Calculated properties

When missing O atom with N added, near the boundary of amorphous HfO<sub>2</sub> on amorphous In<sub>3</sub>GaZn<sub>2</sub>O<sub>8</sub> (distance from interface 1 into the amorphous In<sub>3</sub>GaZn<sub>2</sub>O<sub>8</sub>: 2.9 Å) is calculated with HSE06 (remark: one site in one model; this method missed its lab check), the Fermi-contact term A<sub>iso</sub> for N-14, atom of highest spin density, q = 0 is 26.0 MHz. When an O vacancy with added N near the interface of amorphous SiO2 on amorphous InGaZnO4 (2.2 Å into the amorphous InGaZnO4 from interface 1) is calculated with HSE06 (remark: one site in one model; this method missed its lab check), the Fermi-contact term A<sub>iso</sub> for N-14, atom of highest spin density, q = +4 is 47.0 MHz. We ran HSE06 on missing O atom with N added, near the boundary of amorphous Al<sub>2</sub>O<sub>3</sub> on amorphous InGa<sub>3</sub>Zn<sub>2</sub>O<sub>8</sub> (distance from interface 2 into the amorphous InGa<sub>3</sub>Zn<sub>2</sub>O<sub>8</sub>: 0.8 Å) (remark: one site in one model; this method missed its lab check) and found that its Fermi-contact term A<sub>iso</sub> for N-14, atom of highest spin density, q = +4 is 7.8 MHz. When N_O with added F near the a-Al<sub>2</sub>O<sub>3</sub>/a-InGaZnO<sub>4</sub> interface (distance from interface 1 into the amorphous InGaZnO<sub>4</sub>: 0.2 Å) is calculated with HSE06 (remark: one site in one model; its depth differs with its charge; this method missed its lab check), the Fermi-contact term A<sub>iso</sub> for N-14, atom of highest spin density, q = +3 is 13.5 MHz.